compound; symmetry; theory; result
AgCu2; P-3m1; r²SCAN; V/N 13.6 A^3/atom
Hf4SSe6Te; P3m1; HSE06+D3(BJ); electronic density of states near the Fermi level (within about 0.4 eV) 0.103 states/eV per atom